Simulation summary

tetragonal BaCu₂S₂ by r²SCAN → crystallographic density Dx 5.71 g/cm3, energy above the convex hull of competing phases 12 meV per atom, E_coh 4.26 eV/atom